DFT results

[r2SCAN meta-GGA] Ru₂PtCu₂Al₃ (space group Cmm2): N(E) within ~0.2 eV of EF = 0.576 states/eV per atom
[HSE06 hybrid DFT] TiMo2Nb3C3 (space group R3): N(E) within ~0.2 eV of EF = 0.350 states/eV per atom